Calculated properties

- a-SiO₂ on a-InGaZnO₄, O atom (bonded to 3 Si at 1.74 to 1.77 Å; 4.5 Å from the defect's centre; 5.7 Å into the amorphous SiO2 from the interface) at an O vacancy (charge +2; 3.2 Å into the amorphous SiO2 from the interface) in a stack: HSE06 (remark: one small model of the interface; includes a wider rearrangement of the stack; atoms move off their sites) ground-state IAO charge of O -0.85 e
- HfO₂ layer on the (001) surface of germanium, O atom (bonded to 2 Hf at 1.94 to 1.98 Å with an angle of 165°; 3.3 Å from the defect's centre; 2.3 Å into the amorphous HfO2 from the interface) at a Ge dangling bond (backed by two Ge and one O) with added F (charge 0; 0.2 Å into the amorphous HfO2 from the interface) in a stack: HSE06 (remark: one small model of the interface) ground-state IAO charge of O -0.76 e
- Al₂O₃ on a 4H-SiC(0001) substrate, O atom (bonded to 1 Si at 1.70 Å and 2 Al at 1.90 to 1.96 Å; 2.7 Å from the defect's centre; 0.8 Å into the amorphous Al2O3 from the interface at the Si face (0001) of 4H-SiC) at interstitial H (charge -1; 2.8 Å into the amorphous Al2O3 from the interface at the Si face (0001) of 4H-SiC) in a stack: HSE06 (remark: one small model of the interface; includes a wider rearrangement of the stack; atoms move off their sites) ground-state IAO charge of O -0.85 e
- SiO2 on Si0.75Ge0.25(110) strained to Si, O atom (bonded to 2 Si at 1.63 to 1.64 Å with an angle of 125°; 2.5 Å from the defect's centre; 1.1 Å into the amorphous SiO2 from the interface) at interstitial H (charge +1; 1.4 Å into the Si0.75Ge0.25 from the interface) in a stack: HSE06 (remark: one small model of the interface) ground-state IAO charge of O -0.89 e